compound  space group  case  functional  e²qQ/h for ⁶⁹Ga [MHz]  Voronoi spin population of the atom [electrons]
beta-gallium sesquioxide  C2/m, #12  Zn_Ga-Sn_Ga complex, charge +1, spin 1/2, on the Ga site with 4 O at a mean 1.84 Å and the Ga site with 6 O at a mean 2.00 Å, about Cs symmetry, nucleus: Ga with 6 O at 1.92 to 2.08 Å, 2.05 Å from the atom with the most spin, mean of 2 alike  DD-PBE0 on HSE06 geometries  14.5  -0.006
wurtzite gallium mononitride  -  point defect Nb_Ga, charge +1, spin 1/2, about C1 symmetry, nucleus: Ga with 4 N at 1.94 to 1.97 Å, 3.29 Å from the atom with the most spin  DD-PBE0 on HSE06 geometries  8.93  0.011